When gaseous P(SH)3 is calculated with PBE0-D3(BJ), the r(P-S) between the central atom and the ligand is 2.122 Å, the IAO atomic charge at the P centre is 0.38 e and the Q_Bader of the central P is 0.97 e.
When the P-S pair (P on Cu's site and S on Cu's site) in copper (Cu) in Fm-3m, #225 (108-atom host supercell) is calculated with r2SCAN meta-GGA (remark: the two sharing one site, which wasn't tried, may be lower), the P–S interatomic distance (most energetically favourable geometry identified) is 3.14 Å.